Computed values

At the r²SCAN+rVV10 level, Si2H6 on an initially clean (110) surface of In0.5Ga0.5As (coverage 0.69 × 10¹⁴ cm⁻², molecular state) (remark: the alloy is an ordered stand-in) shows a shortest H_ads–In_surf bond distance of 2.33 Å, a largest Δr(Si–H) upon adsorption of 0.019 Å and a largest Si-Si bond length change upon adsorption of 0.011 Å.